{"compound": "Ti4Pd5Ag", "space_group": "P4/mmm", "method": "r2SCAN", "Ti 3d orbital occupancy per atom": 2.8, "occupied Ti 3d band centre relative to E_F [eV]": -1.87, "Pd 4d orbital occupancy per atom": 9.2, "occupied Pd 4d band centre relative to E_F [eV]": -3.62, "Ag 4d orbital occupancy per atom": 9.9, "occupied Ag 4d band centre relative to E_F [eV]": -4.53}
{"compound": "tetragonal La2GdV2N6", "space_group": "I4/mmm, no. 139", "method": "r2SCAN", "minimum V–N interatomic distance [Å]": 1.80, "minimum Gd–N interatomic distance [Å]": 2.51, "minimum La–N interatomic distance [Å]": 2.60}
{"compound": "rhombohedral NaPdF6", "space_group": "R-3, no. 148", "method": "HSE06", "computed minimum direct band gap [eV]": 1.46}
{"compound": "rhombohedral Sr3YbIrO6", "space_group": "R-3c, no. 167", "method": "r2SCAN", "formation energy per atom [eV per atom]": -2.69}
{"compound": "orthorhombic CsHg2AlS4", "space_group": "I222, no. 23", "method": "r²SCAN+rVV10 shifted to the HSE06 gap", "threshold energy for direct absorption of 1 per micrometer [eV]": 3.32, "computed excess of the optical onset over the energy gap [eV]": 0.52, "threshold energy for direct absorption of 10 per micrometer [eV]": 4.04, "direct optical absorption coefficient α at λ = 589 nm [per μm]": 0.00, "ideal solar cell efficiency η (thickness L = 0.5 μm, direct absorption) [%]": 1.9}
{"compound": "rhombohedral CaZr2Ni9", "space_group": "R-3m, no. 166", "method": "r2SCAN", "local magnetic moment on Zr [μ_B]": -0.07}
{"compound": "tetragonal Sc2IrPt3Sn4", "space_group": "P-4m2, no. 115", "system": "Sn-119 Moessbauer spectrometry", "method": "r2SCAN", "site-averaged isomer shift δ_IS (CaSnO3 or SnO2 reference) [mm/s]": 1.49}
{"compound": "hexagonal Hf4AuInC2", "space_group": "P-6m2, no. 187", "method": "r2SCAN", "Hf 5d partial density of states at the Fermi level per eV per Hf atom": 0.84, "Au 5d partial density of states at the Fermi level per eV per Au atom": 0.12, "In 5s partial density of states at the Fermi level per eV per In atom": 0.028, "In 5p partial density of states at the Fermi level per eV per In atom": 0.23, "C 2p partial density of states at the Fermi level per eV per C atom": 0.14}
{"compound": "tetragonal LiNi6O6F", "space_group": "I4/mmm, no. 139", "method": "HSE06", "computed E_gap [eV]": 4.48}
{"compound": "tetragonal VRu2Rh", "space_group": "P4/mmm, no. 123", "method": "HSE06", "computed E_gap [eV]": 0.00}
{"compound": "tetragonal KOsF8", "space_group": "P4/nmm, no. 129", "method": "r2SCAN", "size of the spin moment per osmium atom with spin-orbit interaction included [μ_B]": 0.46}
{"compound": "La2Au4Zn3Al", "space_group": "P-4m2", "method": "r2SCAN", "La 5d orbital occupancy per atom": 2.3, "occupied La 5d band centre relative to E_F [eV]": -2.39, "La 4f orbital occupancy per atom": 0.2, "occupied La 4f band centre relative to E_F [eV]": -1.84, "Au 5d orbital occupancy per atom": 9.7, "occupied Au 5d band centre relative to E_F [eV]": -5.01}